Computed values

At the LAK on r2SCAN geometries level, an O atom (bonded to 1 In, 1 Ga and 2 Zn; to 2 In and 1 Zn without the defect; 2.60 Å from the defect) at interstitial H (charge -1; as a hydroxyl; nearest metals Ga at 2.4 Å, Ga at 2.5 Å, Zn at 2.5 Å, Ga at 2.6 Å and In at 2.7 Å) in a-InGaZnO4 (cooling rate 3 K/ps) (remark: such values missed their lab check; a learned potential made the glass; metals trap two of the electrons, and in HSE06 such forms are almost never as stable as charge +1; includes a lasting rearrangement of the glass; the sign means little, as η is near 1) shows a C_Q (e²qQ/h) of ¹⁷O of -2.79 MHz.
At the LAK on r2SCAN geometries level, an O atom (bonded to 1 In, 1 Ga and 1 Zn; 2.77 Å from the defect) at an O vacancy (charge 0; the missing O was bonded to 3 In and 1 Ga; nearest metals In at 1.8 Å, Ga at 1.9 Å, In at 2.6 Å, In at 3.4 Å and In at 3.6 Å) in In-Ga-Zn oxide (amorphous, 2:1:1 metal atomic ratio) (remark: such values missed their lab check; a learned potential made the glass) shows a C_Q (e²qQ/h) of ¹⁷O of 4.43 MHz.